With rev-vdW-DF2, we obtain for fluorine transfer to the surface (SiF₄* → SiF₃* + F*) on tetragonal MoSi₂(112) with Si termination and an initial F adatom density of 14.5 nm⁻² (A = 1.24 nm²) (remark: this method missed its lab check on clean surfaces' barriers; the surface itself rearranges; the layer rearranges into a lower form than its reference; the layer has a lower arrangement that the search missed; counts from the reactant's rearranged layer; the top may be too high, as its layer is in a higher form than the reactant's; may include a further rebuilding of the surface; only an estimate, as no saddle converged) an activation barrier from the adsorbed reactant of 3.35 eV.
With ωB97M-V//r2SCAN+rVV10, we obtain for the reaction H* + H* → H2(g) (recombinative desorption; both atoms leave one Si atom) with both atoms from the first of two neighbouring top atoms that aren't dimerised (SiH-H and SiH-H) on H-covered Si(001)-2×1, strained by −1.5% in its plane (2.29 nm² cell) (remark: r2SCAN+rVV10 missed its lab check on barriers; a higher saddle may lie on the way) an activation barrier of 2.14 eV and a reverse barrier (from the adsorbed products) of 0.36 eV.
With r2SCAN+rVV10//rev-vdW-DF2, we obtain for the reaction Al(iPr-amd)Cl2* → AlCl2* + iPr-amd* on Al/Co-terminated CoAl(110) (iPr-amd: N,N'-diisopropylacetamidinate) (remark: the same calculation in rev-vdW-DF2 missed its lab check; the slab's lower magnetic state isn't used) an energy of the transition state relative to the gas-phase reactant of -1.76 eV.
With r2SCAN+rVV10, we obtain for molybdenum-site boron (B_Mo) in 3R-MoS₂ (remark: this charge state isn't settled) a Bader charge of the B atom (defect charge -1) of 1.59 e.
With RPBE//rev-vdW-DF2, we obtain for CH₃C(CH)CH₂* → CH₃C(CH)CH* + H* on Al/Rh-terminated RhAl(110) (remark: not checked against measurements) a reaction energy (each species adsorbed separately) of 0.16 eV.
With r2SCAN, we obtain for an O atom (bonded to 2 In and 1 Ga; 2.89 Å from the defect) at an O vacancy holding one H (charge +1; as H on metal; the missing O was bonded to 2 In, 1 Ga and 1 Zn; nearest metals Ga at 1.9 Å, Zn at 2.5 Å, In at 2.7 Å, In at 3.1 Å and In at 3.6 Å) in amorphous In-Ga-Zn oxide (In:Ga:Zn = 3:2:1) (remark: not checked against measurements; a learned potential made the glass; without the cell's charged background, about 0.2 eV higher per unit of positive charge; with the core hole its sign may differ) an initial-state O 1s binding-energy shift (relative to its element's mean in the defect-free film) of -0.29 eV and an initial-state O 1s binding-energy shift (relative to the same atom without the defect) of 0.05 eV.
With optB88-vdW//rev-vdW-DF2, we obtain for H₂O* → OH* + H* on Co/Si-terminated CoSi(100) (remark: the same calculation in rev-vdW-DF2 missed its lab check) an activation barrier from the adsorbed reactant of 0.90 eV and an energy of the transition state relative to the gas-phase reactant of 0.22 eV.
With r2SCAN, we obtain for a Zn atom (bonded to 4 O; 2.58 Å from the defect) at interstitial H (charge +1; as a hydroxyl; nearest metals Zn at 2.5 Å, Ga at 2.6 Å, Zn at 2.6 Å, In at 2.6 Å and In at 2.8 Å) in low-density a-InGaZnO₄ (ρ = 4.75 g/cm³) (remark: not checked against measurements; a learned potential made the glass; without the cell's charged background, about 0.2 eV higher per unit of positive charge; with the core hole its sign may differ) an initial-state Zn 1s binding-energy shift (relative to its element's mean in the defect-free film) of 0.17 eV and an initial-state Zn 1s binding-energy shift (relative to the same atom without the defect) of 0.37 eV.
Calculations on nonpolar orthorhombic Pbcn HfO₂ co-doped with 3.12 cat.% La and 3.12 cat.% Gd and charge-compensated by vacancies on 1.56% of the oxygen sites (fully relaxed, single Hf₃₀LaGdO₆₃ SQS) with r2SCAN (remark: not checked against measurements) yield an energy relative to the polar Pca21 phase of 36.3 meV per formula unit.
With LAK, we obtain for an O vacancy in a stack of amorphous HfO2 between TiN(001) electrodes (7.0 Å from the electrode's outer plane at interface 1, in the amorphous HfO2, at a site bonded to 3 Hf, 8.6×10¹³ per cm²) (remark: one site in one model; includes a wider rearrangement of the stack; not checked against measurements) a formation energy at the electrode's Fermi level (against O2 molecules) of 6.69 eV, a scavenging energy to move this site's O into the electrode (negative if favourable) (between the electrode's inner atoms) of 8.59 eV, a scavenging energy to move this site's O into the electrode (negative if favourable) (in a vacancy of N that the electrode already has) of 2.17 eV and an energy to move this site's O to the nearer interface (negative if favourable) of 2.44 eV.
Calculations on a single W adatom on bare GaN(10-10) with r2SCAN+rVV10 (remark: a lower site may have been missed; the adatom is metastable, as it's lower once it enters or rearranges the surface; functionals disagree on its spin) yield a distance to the nearest N atom (at its lowest site) of 1.91 Å, a height above the clean surface's outermost atom (at its lowest site) of 1.18 Å, a Bader charge (at its lowest site) of 1.19 e and a magnitude of its Hirshfeld spin moment (at its lowest site) of 1.76 μB.
With CCSD(T)//ωB97X-D3(BJ), we obtain for the gas-phase protolysis RhCp(CO)2 + HCOOH → Rh(HCOO)(CO)2 + CpH (remark: the same calculation in ωB97M-V missed its lab check on transition metals' reaction enthalpies) a reaction enthalpy at 298 K of 73.4 kJ/mol.
With optB88-vdW//rev-vdW-DF2, we obtain for SiOC(CF₃)(CHC(CF₃)(O)) adsorbed on the Ru (0001) facet (remark: the same calculation in rev-vdW-DF2 missed its lab check) a formation energy (against H2O(g), CH4(g), SiH4(g), HF(g) and H2(g)) of 6.24 eV.
Calculations on a C atom (bonded to 3 H and N; one of 6 alike) of intact adsorbed Al(NMe2)3 on β-Si₃N₄ (0001) with surface densities of 6.0 nm⁻² for NH₂ and 6.0 nm⁻² for NH (surface coverage 0.67 nm⁻²) with PBEsol ΔSCF on r2SCAN+rVV10 geometries (remark: its lab check passed, but had no case like this) yield a core-level C 1s binding energy (from the vacuum level of the adsorbate-free surface, calibrated to one measured line) of 288.97 eV.
Calculations on zirconium-alloyed rutile TiO₂ containing 1 Zr in place of Ti per 8 formula units (monodomain epitaxial (001) film, misfit strain 0%, C2/m symmetry, a ≤ b in the ideal rutile setting, at 0 K and constant strain) with r2SCAN+rVV10 with PBEsol's Born charges and ε∞ (remark: this method missed its lab check; undoped rutile TiO2 comes out much too soft) yield a permittivity between fields of ±1 MV/cm (normal to the film) of 213, a polarization induced by 1 MV/cm (normal to the film) of 18.73 μC/cm² and an energy density stored at 1 MV/cm (normal to the film) of 8.71 J/cm³.
With RPBE on r2SCAN+rVV10 geometries, we obtain for one Y atom on free-standing monolayer h-BN with a single N vacancy (remark: the same calculation in r2SCAN+rVV10 missed its lab check) a binding energy (at its deepest site, against the free atom, positive if bound) of 1.83 eV and an energy relative to an adatom on the pristine sheet (at its deepest site) of -1.88 eV.
With r2SCAN+rVV10, we obtain for a surface Ni atom (bonded to 6 Al and 4 Ni, and to Si of the adsorbate; 0.2 Å below the adsorbate-free surface's top heavy atom) beside intact adsorbed Si(OEt)4 on bare NiAl(110) (coverage 1.08 per nm²) (remark: partly dissociated, with a bond stretched by over 18%) a shortest bond length Ni-Al of 2.35 Å, a longest bond length Ni-Al of 2.58 Å, a shortest bond length Ni-Ni of 2.70 Å, a longest bond length Ni-Ni of 3.08 Å and a bond length Ni-Si (to the adsorbate) of 2.21 Å.
Calculations on a single Nb adatom on bare TiN(100) (unreacted with the surface) with PBEsol (remark: the same calculation in r2SCAN+rVV10 missed its lab check; the program warned about an electronic state) yield a binding energy against the free atom (positive if bound) of 3.98 eV.
With r2SCAN+rVV10, we obtain for the etch step HBr(g) → Br (on 1 Ti) + H (on 1 O) (HBr splitting its H-Br bond, starting over Ti and O) on hydroxylated anatase TiO₂(001) carrying 4.7 singly coordinated OH per nm² (cell area 1.28 nm²) a Br-H distance at the transition state (a bond that the reaction breaks) of 1.61 Å and a lower bound on the transition state's imaginary frequency of 440 cm-1.
With rev-vdW-DF2//r2SCAN+rVV10, we obtain for CHF3 adsorbed on α-cristobalite SiO2(101) with 4.9 Si-CH3 per nm² (coverage 0.61 per nm², intact) (remark: not checked against measurements) an adsorption energy (negative if bound) of -0.23 eV.
Calculations on the Ta_Cu + C_i defect complex in Cu (space group #225) (108-site cell, d_pair = 4.10 Å, 1 host neighbor in common, CN(C–Cu) = 6) with r2SCAN yield a shortest C-Cu distance of 1.88 Å.
Calculations on Al(CH₃)₃I* + MoO₂I* → Al(CH₃)₂I* + MoO₂(CH₃)I* on Mo(321) with optB88-vdW//rev-vdW-DF2 (remark: this method puts whole depositions too far uphill) yield a reaction energy (each species adsorbed separately) of -1.16 eV.
Calculations on gaseous MoOClI (name: chloroiodooxomolybdenum) with ωB97M-V without VV10//ωB97X-D3(BJ) yield a dipole moment of 0.19 D.
Calculations on the polar dissociation of an isolated HfCl₃(NiPr₂) molecule by electron impact to isomerized HfCl₂(NiPr₂)⁺ and Cl⁻ with r2SCAN-D4//ωB97X-D3(BJ) (remark: not checked against measurements) yield a thermochemical threshold energy at 0 K of 7.90 eV.
With RPBE on r2SCAN+rVV10 geometries, we obtain for free-standing pristine h-BN monolayer with one Zn adatom (remark: not checked against measurements) a barrier to pass through the sheet from where it lands of 8.08 eV.
Calculations on MgAg₂Zn (space group #225) (DFT-r2SCAN optimised crystal structure) with PBEsol + Boltzmann transport with a constant mean free path (remark: the same calculation in r2SCAN missed its lab check) yield an ordinary weak-field Hall coefficient at 295 K (negative if electron-like) of 0.538 ×10⁻¹⁰ m³/C.
With detailed balance with unit sticking on r2SCAN+rVV10//rev-vdW-DF2, we obtain for NO(ads) on Al₃Ti(110) with Al termination (remark: the same calculation in rev-vdW-DF2 missed its lab check on binding energies) a log10 of the desorption rate constant in s⁻¹ (200 °C) of -14.5, a log10 of the desorption rate constant in s⁻¹ (300 °C) of -9.0 and a log10 of the desorption rate constant in s⁻¹ (400 °C) of -5.1.
With r2SCAN+rVV10, we obtain for atomic H adsorbed on fluorinated monoclinic ZrO2(001), with 7.5 bridging F per nm² (coverage of 0.93 nm⁻²) a deformation energy of the surface of 1.38 eV, an interaction energy of the deformed adsorbate and surface of -2.52 eV, a nonlocal dispersion term of the adsorption energy of -0.06 eV, a zero-point energy change on adsorption of 0.30 eV and a highest harmonic wavenumber of the adsorbate of 3699 cm-1.
Calculations on Ge-Si bond breaking by H₂F₃⁻(aq) in SiGe modeled as a GeH₂(SiH₃)-SiH₃ cluster (with 3 extra water molecules treated explicitly, 1 mol L⁻¹ etchant, direct pathway involving no adduct) with r2SCAN-D4/SMD//B3LYP-D4 (remark: this method missed its lab check; the change with temperature is unreliable; ωB97M-V's barriers for Ge and SiGe are far above those from measured etch rates) yield a log10 of the Eyring rate per bond in s⁻¹ (80 °C, 1 mol/L of etchant) of -12.4.
Calculations on (La, Al) co-substituted perovskite CaTiO₃ (1 La on Ca sites and 1 Al on Ti sites per 8 formula units) (one SQS realization, zero-stress geometry, s.g. P1) with r2SCAN+rVV10 (remark: not checked against measurements) yield an effective coordination number of La of 9, a largest displacement of La from its ideal site of 0.10 Å, a mean bond length of Ti of 1.950 Å, a shortest bond of Ti of 1.906 Å, an effective coordination number of Ti of 6 and a largest displacement of Ti from its ideal site of 0.06 Å.
With r2SCAN on r2SCAN+rVV10 geometries, we obtain for a substrate-free Hf₀.₅Zr₀.₅O₂ film 6 cation layers thick, cut parallel to the (010) plane of the monoclinic P21/c crystal (alternate-plane Hf/Zr ordering, 1 O_ads (peroxo) per 27 Å² on each side) (remark: not checked against measurements) a surface energy (mean of both faces, relative to the crystal and free O2 at 0 K) of 1.43 J/m², an energy relative to the bulk monoclinic (P21/c) phase and free O2 at 0 K of 396.0 meV per cation, an energy change from the bare film (per O added as a peroxide, taking up O2, negative if favorable) of -0.052 eV and a magnitude of the difference between its faces' vacuum levels of 0.01 eV.
With r2SCAN+rVV10, we obtain for Sn(NMe2)4 adsorbed on bare NiSi(010), in the setting Pnma, whose b is the shortest axis (coverage 0.44 per nm², reacted: split into SnC6H18N3 (on Ni and Si) and C2H6N (on Si), 1 Sn-N bond opened) (remark: not checked against measurements; the thin slab distorts; the surface is metastable, as it has a lower form; other products may be lower) a reactive adsorption energy from the gas (negative if exothermic) of -5.66 eV.